Calculated properties

Q: What does rev-vdW-DF2 give for a 5-atom Nb cluster on α-cristobalite SiO2(101) with 4.9 F per nm² (lowest form found, unreacted with the surface) (remark: the same calculation in r2SCAN+rVV10 missed its lab check; rests on an intact structure that is metastable against reacting with the surface)?
A: The binding energy per atom relative to isolated adatoms (positive = bound) is 4.10 eV, the reaction energy for cluster(N) → cluster(N−1) + isolated adatom, all adsorbed is 5.39 eV, the per-atom energy with the bulk metal as zero is 2.79 eV and the ΔE of fission into supported clusters of size 3 and 2 is 5.28 eV.